{"compound": "Ru4Ge3Si", "space_group": "No. 146", "system": "under biaxial strain of +1% in the (11-20) plane", "method": "PBE", "energy relative to the unstrained cell [meV/atom]": 2.698, "mean in-plane stress, positive in tension [GPa]": 3.346}
{"compound": "CdPbGeS4", "space_group": "No. 82", "system": "under biaxial strain of +2.4% in the (001) plane", "method": "PBE", "energy relative to the unstrained cell [meV/atom]": 2.871, "mean in-plane stress, positive in tension [GPa]": 0.671}
{"compound": "Pb4Se3Te", "space_group": "C2/m", "system": "-0.75% biaxial strain in the (100) plane", "method": "GFN1-xTB (tight binding)", "energy relative to the unstrained cell [meV/atom]": 0.793, "mean in-plane stress, positive in tension [GPa]": -0.629}
{"compound": "ZnTe", "space_group": "P6422", "system": "+1.5% biaxial strain in the (0001) plane", "method": "bond-order (force field)", "remark": "doubtful: it relaxed to a cell whose proportions differ from the given one's by over 8%", "energy relative to the unstrained cell [meV/atom]": 2.584, "mean in-plane stress, positive in tension [GPa]": 1.100}
{"compound": "intermetallic Ni4AgZn5", "space_group": "No. 123", "system": "+1.5% uniaxial strain parallel to [110]", "method": "PET-OMat-S (machine-learned potential)", "energy relative to the unstrained cell [meV/atom]": 0.848, "uniaxial stress, positive in tension [GPa]": 1.345}
{"compound": "NiPt3Si4 (nickel platinum silicide)", "space_group": "No. 6", "system": "under biaxial strain of +1.2% in the (001) plane", "method": "MACE-MPA-0 (machine-learned potential)", "energy relative to the unstrained cell [meV/atom]": 3.049, "mean in-plane stress, positive in tension [GPa]": 2.761}
{"compound": "Sc2InAl2N5 (scandium indium aluminum nitride)", "space_group": "No. 139", "system": "+2% uniaxial strain parallel to [001]", "method": "PBEsol", "energy relative to the unstrained cell [meV/atom]": 3.323, "uniaxial stress, positive in tension [GPa]": 5.024}
{"compound": "ZnSnO3 (zinc tin oxide)", "space_group": "No. 12", "system": "under biaxial strain of +1.6% in the (100) plane", "method": "PBE", "energy relative to the unstrained cell [meV/atom]": 3.220, "mean in-plane stress, positive in tension [GPa]": 2.640}
{"compound": "Zr2Ti2VN5", "space_group": "R-3m", "system": "+1.6% biaxial strain in the (0001) plane, other dimensions held", "method": "SevenNet-0 (machine-learned potential)", "energy relative to the unstrained cell [meV/atom]": 8.336, "mean in-plane stress, positive in tension [GPa]": 7.801}
{"compound": "CdZn2O3 (cadmium zinc oxide)", "space_group": "No. 8", "system": "+2% [010] uniaxial strain, lateral dimensions fixed", "method": "PBEsol", "energy relative to the unstrained cell [meV/atom]": 1.977, "uniaxial stress, positive in tension [GPa]": 3.193}
{"compound": "intermetallic AuAg9In2", "space_group": "No. 65", "system": "+1.6% uniaxial strain parallel to [100]", "method": "optB88-vdW", "remark": "doubtful", "energy relative to the unstrained cell [meV/atom]": 1.474}
{"compound": "MgCdZnTe3 (magnesium cadmium zinc telluride)", "space_group": "No. 156", "system": "under biaxial strain of +0.5% in the (0001) plane", "method": "SevenNet-l3i5 (machine-learned potential)", "energy relative to the unstrained cell [meV/atom]": 0.348, "mean in-plane stress, positive in tension [GPa]": 0.334}